Calculated properties

r2SCAN+rVV10 gives Pca2₁ HfO2 with 6.25% Ti on the cation sites ((111) film under -2% biaxial strain, one quasirandom Hf30Ti2O64 supercell, lowest of the unconstrained polarization-reversal paths found, 32 f.u. reversed) a volume per cation site (TS) of 32.08 Å³ and a calculated band gap E_g (at the transition state) of 3.5 eV.

harmonic transition-state theory on rev-vdW-DF2 gives the reaction MoO2Br2* + SiCl3* → MoO2Br* + SiBrCl3* on Mo/Si-terminated tetragonal MoSi2(110) (remark: this method missed its lab check on barriers) a log10 of the forward rate constant in site⁻¹ s⁻¹ at 200 °C and unit coverages of 5.1, a log10 of the forward rate constant in site⁻¹ s⁻¹ at 300 °C and unit coverages of 6.5, a log10 of the forward rate constant in site⁻¹ s⁻¹ at 400 °C and unit coverages of 7.5 and a log10 of the reverse rate coefficient in s⁻¹ per surface site at 300 °C, for unit coverages of the reacting species of 10.0.

LAK ΔSCF on r2SCAN geometries gives an In atom (with a share of the trapped electrons; neighbours O at 2.09, 2.11, 2.40 and 2.40 Å; nearest metal In at 2.80 Å; 2.63 Å from the defect) at interstitial H (charge -1; as a hydroxyl; nearest metals In at 2.5 Å, In at 2.5 Å, In at 2.6 Å, In at 2.8 Å and Ga at 3.0 Å) in amorphous oxide of In and Ga in the atomic ratio 1:1 (remark: not checked against measurements; a learned potential made the glass; metals trap two of the electrons, and in HSE06 such forms are almost never as stable as charge +1; includes a lasting rearrangement of the glass; without the cell's charged background, about 0.2 eV higher per unit of positive charge) an In 3d chemical shift in binding energy, referenced to the average of all In sites in the defect-free film of -0.06 eV.

PBE0-D3(BJ)/SMD//B3LYP-D4 gives the wet-etch step in which H3PO4 in water breaks the Cd-Te bond of the CdTe cluster model Cd(OH)(H2O)2-TeH (extra explicit waters: 3, etchant: 1 M, path: new group binds to the metal first) (remark: this method missed its lab check; the change with temperature is unreliable; the metal has fewer neighbors than in many solids, so may react far more easily than its film; the metal may hold too few waters; ωB97M-V's barriers on metals are below measured ones) a log10 of the pseudo-first-order Eyring rate constant per bond in s⁻¹ at 80 °C and 1 mol/L etchant of 2.8 and a log10 of the pseudo-first-order Eyring rate constant per bond in s⁻¹ at 160 °C and 1 mol/L etchant of 5.1.

PBEsol ΔSCF on r2SCAN+rVV10 geometries gives a surface O atom (bonded to H and 2 Zn; accepting an H bond from O; 0.2 Å above the adsorbate-free surface's top heavy atom) beside the adsorbed product of the step O-H* + In(NMe2)3 → O-In(NMe2)2* + HNMe2 on hydroxylated wurtzite ZnO(0001), with 5.6 bridging OH per nm² (coverage 0.92 per nm²) (remark: its lab check passed, but had no case like this; the slab has an unscreened polarization field; the slab's own field lowers the top's lines by roughly 0.2 eV against the substrate's; the product may have lower forms; less sure, as electrons probably drifted into a level that the hole pulls down) a binding energy E_b of the oxygen 1s level with respect to the vacuum level of the surface without adsorbates (calibrated to one measured line) of 534.72 eV and an O 1s core-level shift with respect to the substrate line of 1.19 eV.

binary-encounter-Bethe (BEB) theory on G0W0 levels//ωB97X-D3(BJ) predicts that gaseous Hdmamp (name: 1-dimethylamino-2-methyl-2-propanol) (remark: not checked against measurements) has a rate coefficient for ionization by electron impact (Maxwell–Boltzmann distribution, k_BT_e = 2 eV) of 4.4e-16 m³/s, a rate coefficient for ionization by electron impact (Maxwell–Boltzmann distribution, k_BT_e = 3 eV) of 3.6e-15 m³/s, a rate coefficient for ionization by electron impact (Maxwell–Boltzmann distribution, k_BT_e = 5 eV) of 2.5e-14 m³/s and a rate coefficient for ionization by electron impact (Maxwell–Boltzmann distribution, k_BT_e = 10 eV) of 1.4e-13 m³/s.

transition-state theory on r2SCAN+rVV10 gives a V adatom on W(100) (remark: this method missed its lab check on barriers; the program warned about an electronic state; the slab's magnetism may be an artefact) a rate constant k_hop(25 °C) per path, easiest direction of 8e-08 s⁻¹, a rate constant k_hop(100 °C) per path, easiest direction of 0.00084 s⁻¹, a rate constant k_hop(250 °C) per path, easiest direction of 32 s⁻¹ and a rate constant k_hop(400 °C) per path, easiest direction of 11000 s⁻¹.

r2SCAN+rVV10 gives the band of the skeletal bend at C bonded to O and Ru (mixed with the skeletal bend at Ru bonded to seven C and O; the 3rd highest in wavenumber of 3 such; one mode per cell) at the reacting site after the step O-H* + RuCpEt(CO)2 → O-Ru(C5H5)(CO)2* + C2H6 on (101) surface of α-cristobalite SiO2 with 4.9 Q³ silanols/nm² (1.6 nm² surface cell) (remark: such values missed their lab check in r2SCAN+rVV10; the product may have lower forms) a harmonic vibrational wavenumber ν̃ of 453 cm-1 and a harmonic vibrational frequency upon H-to-D isotopic substitution of 452 cm-1.

r2SCAN on r2SCAN+rVV10 geometries predicts that the reaction As-As + H2 → As-H + H-As of one molecule with one As-As bond in As2Se3 in non-crystalline form (representative site, As–As bond 2.54 Å, attacked As bound to 2 Se and 1 As, leaving As bound to 2 Se and 1 As at 86° and 96° to the bond) (remark: not checked against measurements; a learned potential made the glass) has an energy of the pre-reaction complex relative to the gas-phase molecule and the bare glass of 0.24 eV.

PBEsol on HSE06 geometries gives the Ga(Zr)–Ti(Zr) complex in monoclinic ZrO2 [P21/c] (charge 0, spin 1/2, about C1 symmetry, nucleus: Ti with 7 O at 1.85 to 2.48 Å, part of the defect, 1.96 Å from the atom with the most spin) (remark: transition-metal guests' couplings missed their lab check; a lower, rearranged state exists; the orbital term is left out, and may be large) a dipolar hyperfine constant T for ⁴⁷Ti (A∥ = a_iso + 2T) of 0.17 MHz.

RPBE on rescaled r2SCAN geometries predicts that a free-standing 1.14 nm thick (111) film of TaN [Fm-3m] (9 atomic layers, both faces Ta-terminated, 300 K, current along [10-1]) (remark: not checked against measurements) has a Sharvin conductance per unit width of 14.1 G₀/nm, a ballistic electrical conductance divided by cross-section area of 0.945 ×10¹⁵ S/m², a ballistic conductance per unit area relative to bulk of 0.585 and an electrical conductivity normalized to the bulk value for the same constant relaxation time of 0.343.

r2SCAN predicts that a Ga atom (bonded to 5 O; 3.44 Å from the defect) at an O vacancy holding one H (charge +1; as H on metal; the missing O was bonded to 1 In and 2 Ga; nearest metals Ga at 2.1 Å, In at 2.5 Å, Ga at 2.6 Å, Ga at 3.2 Å and Ga at 3.4 Å) in amorphous phase of In-Ga-Zn-O with 1:4:1 cation stoichiometry (remark: such values missed their lab check; a learned potential made the glass; the sign means little, as η is near 1) has a ⁷¹Ga QCC (C_Q) of -15.2 MHz and a η (EFG) of 0.91.

HSE06 gives V_Ga near the interface of SiO2 on the polar faces of GaN (interface 1: Ga-polar GaN(0001) against SiO2, site 0.6 Å into GaN with 3 N and 1 O neighbours) (remark: one site in one model; a metastable level; includes a wider rearrangement of the stack; the carrier is trapped on other atoms nearby; this method missed its lab check) an E(+2/+1) − E_V, with E_V of GaN of 0.69 eV, a depth of the (+2/+1) level below the GaN conduction band minimum of 2.52 eV, a (+2/+1) charge transition level above the VBM of amorphous SiO2 of 1.73 eV, a (+2/+1) charge transition level below the CBM of amorphous SiO2 of 5.74 eV, an E(+1/0) − E_V, with E_V of GaN of 3.04 eV and a depth of the (+1/0) level below the GaN conduction band minimum of 0.17 eV.

HSE06 ΔSCF on r2SCAN geometries predicts that a Zn atom (with a share of the trapped electrons; neighbours O at 1.93, 1.98 and 2.07 Å; nearest metal Zn at 2.43 Å; 1.5 Å from the defect) at an O vacancy (charge 0; the missing O was bonded to 1 In and 3 Zn; nearest metals Zn at 1.3 Å, Zn at 1.5 Å, Zn at 2.1 Å, In at 2.6 Å and In at 3.4 Å) in amorphous oxide of In and Zn in the atomic ratio 1:5 (remark: not checked against measurements; a learned potential made the glass; includes a lasting rearrangement of the glass) has a Zn 2p chemical shift in binding energy, referenced to the average of all Zn sites in the defect-free film of -0.28 eV.

r2SCAN on r2SCAN+rVV10 geometries predicts that a surface O atom (bonded to 3 Hf, and to Zr of the adsorbate; 1.4 Å below the adsorbate-free surface's top heavy atom) beside the adsorbed product of the step O-H* + O-Zr(C5H5)(NMe2)2* → (O)2Zr(C5H5)(NMe2)* + HNMe2 (earlier: ZrCp(NMe2)3 binds at O-H and loses NMe2 as HNMe2) on OH-terminated m-HfO2(-111) (terminal OH: 2.3 nm⁻², bridging OH: 2.3 nm⁻²) (surface coverage 0.76 nm⁻²) (remark: the product may have lower forms) has a ground-state QTAIM charge of O of -1.34 e and a final-state partial charge on O from Bader analysis, including the charge of the core hole of -0.82 e.

HSE06 predicts that the Ga(Al)–Si(Al) complex in theta-Al2O3 (charge-state-specific ground-state geometry) (remark: not checked against measurements) has a CTL (+1/-1) referenced to the valence band edge, cell volume changed hydrostatically by -1.5% of 5.863 eV, a CTL (+1/-1) referenced to the valence band edge, cell volume changed hydrostatically by +1.5% of 5.752 eV, a CTL (+1/-1) referenced to the valence band edge, -2% in-plane biaxial strain on (001) of 5.836 eV, a CTL (+1/-1) referenced to the valence band edge, +2% in-plane biaxial strain on (001) of 5.753 eV, a CTL (+1/-1) referenced to the valence band edge at -1% strain, uniaxial loading along [100] of 5.843 eV and a CTL (+1/-1) referenced to the valence band edge at +1% strain, uniaxial loading along [100] of 5.772 eV.

r2SCAN gives an O atom (bonded to 1 In and 2 Zn; 3.36 Å from the defect) at interstitial H (charge +1; as a hydroxyl; nearest metals Zn at 2.4 Å, In at 2.6 Å, Zn at 2.8 Å, Ga at 3.2 Å and Ga at 3.4 Å) in amorphous phase of In-Ga-Zn-O with 3:2:1 cation stoichiometry (remark: not checked against measurements; a learned potential made the glass; without the cell's charged background, about 0.2 eV higher per unit of positive charge; with the core hole its sign may differ) an initial-state contribution to the O 1s binding energy shift from the average over O atoms in the defect-free film of -0.54 eV and an initial-state ΔBE(O 1s) vs. the same atom without the defect of -0.11 eV.

RPBE//r2SCAN+rVV10 predicts that the etch step (*Ge)Ge(OH)3 + H2O(g) + NH3(g) → *GeH + Ge(OH)4(g) + NH3(g) (H2O breaking the last Ge-Ge back bond, with NH3 as the proton's relay; once the site has reacted with 2 H2O) on Ge(100)(2×1) with two H atoms per dimer (one on each Ge) (cell area 1.28 nm²) (remark: not checked against measurements; may include the relief of strain in an etched pit) has an energy of the separated products relative to the separated reactants of -0.37 eV, an energy of the adsorbed products relative to the separated reactants of -0.09 eV and an energy required to desorb both gaseous products of -0.28 eV.

r2SCAN+rVV10 on rescaled r2SCAN geometries predicts that B trapped at a vacancy of Zr in ZrSi2 [Cmcm] (B next to 3 Si and 1 Zr, host Si displaced off the lattice sites) (remark: not checked against measurements) has an interstitial B–vacancy binding energy without zero-point correction (positive = attractive) of 1.51 eV and a zero-point-corrected vacancy binding energy E_bind of interstitial B (ZPE from r2SCAN, positive when binding is favorable) of 1.50 eV.

PBE0-D3(BJ)/SMD//B3LYP-D4 predicts that the cleavage of the Si-N bond in Si(NH2)3-NH2 (a Si3N4 model cluster) by aqueous F⁻ (microsolvated by 2 extra waters, 1 mol/L etchant, associative route) (remark: this method missed its lab check) has a G_rel of the reactant complex (RC) at 25 °C, with the infinitely separated reactants set to zero of 24.6 kJ mol⁻¹, a ΔG_TS1 relative to the sum of the isolated reactants (Si–F bond making, T = 25 °C) of 69.9 kJ mol⁻¹, a relative Gibbs energy of intermediate 1 (adduct, 25 °C, separated reactants = 0) of 45.7 kJ mol⁻¹, a G(TS2) − G(separated reactants) for H transfer at 25 °C of 42.7 kJ mol⁻¹, a free energy of intermediate 2 (an adduct) with respect to the isolated reactants at 25 °C of 37.2 kJ mol⁻¹ and a ΔG(separated reactants → Si-N cleavage TS3) at 25 °C of 64.7 kJ mol⁻¹.

r2SCAN+rVV10//rev-vdW-DF2 gives HCOOH* dissociation to COOH* + H* on CH2CHCH2/Ir(211) with 1.8 CH2CHCH2 species/nm² (supercell area of 1.09 nm²) (remark: the same calculation in rev-vdW-DF2 missed its lab check on clean surfaces' barriers; the clean surface's value is doubtful) a TS energy shift, covered minus clean surface, gas-referenced of 0.09 eV.

r2SCAN gives an unsupported (101) film with a thickness of 0.75 nm, made of tungsten nitride W2N [I41/amd] (12-atomic-layer slab, W-terminated on both sides, each cut 0.94 Å above the next N/W layer, transport along [010] at 300 K) (remark: not checked against measurements; magnetic here, unlike the bulk, perhaps spuriously; functionals differ widely on its moments; another spin state competes) a Sharvin conductance per unit width with E_F shifted by -0.2 eV of 4.42 G₀/nm, a Sharvin conductance per unit width with E_F shifted by -0.1 eV of 4.80 G₀/nm, a Sharvin conductance per unit width with E_F shifted by +0.1 eV of 4.47 G₀/nm and a Sharvin conductance per unit width with E_F shifted by +0.2 eV of 4.30 G₀/nm.

ωB97X-D3(BJ) gives a ligand-transfer intermediate in the gas-phase reaction IrCl(CO)3 + SiH(CH3)3 → IrH(CO)3 + SiCl(CH3)3 (singlet, Ir–Cl not yet broken, Ir–H already formed, no other reacting bond present) an entropy change from the isolated reactants at 298 K and 1 bar of -175.7 J/(mol K), an Ir···Si separation in the additional bonding contact between the reactants of 2.44 Å, a Mayer bond index of the additional Ir–Si bond joining the two reactants of 0.67 and a Hirshfeld charge of the first reactant fragment of 0.07 e.

r2SCAN predicts that Nb on Mo's site in amorphous Mo2C (mean over sites) (remark: a learned potential made the glass) has a net Bader charge of Nb of 1.05 e, a volume assigned to niobium by Bader partitioning of the charge density of 13.2 Å³, a local magnetic moment of Nb of 0 μB and a nearest-neighbor distance of Nb of 2.21 Å.